Calculated properties

Crystal	Space group	Functional	Remark	Result
C26H26Br2N2Te3	P-1	rVV10	doubtful: the result may have an error that comes from the set-up or the analysis	electron band mass 1.68 m_e
iron telluride (FeTe3)	P21/m	rev-vdW-DF2	-	E_form 0.03 eV atom⁻¹